Calculated properties

Formula & System & Theory & Remark & Mean static electronic polarizability [Å³] \\
\hline
gaseous SiHFBr & name: bromofluorosilyl radical & ωB97M-V without VV10//ωB97X-D3(BJ) & not checked against measurements & 7.59 \\
gaseous GeMe2(tBu) & name: (tert-butyl)dimethylgermanium & ωB97M-V without VV10//ωB97X-D3(BJ) & not checked against measurements & 16.7 \\
gaseous Hf(vinyl)Cl3 & name: trichloro(vinyl)hafnium & ωB97M-V without VV10//ωB97X-D3(BJ) & not checked against measurements & 15.8 \\
gaseous Co(CO)4 & name: tetracarbonylcobalt & ωB97M-V without VV10//ωB97X-D3(BJ) & not checked against measurements & 13.4 \\